DFT results

Crystal; Space group; Functional; Computed bandgap [eV]
Cu2NiMnO6; R3, #146; HSE06; 2.04
copper(I) perrhenate; P3_121, #152; r2SCAN; 1.64
Na2CdSiS4; I-4, #82; r2SCAN; 3.25
RePS; Pmn2_1, #31; HSE06; 0.00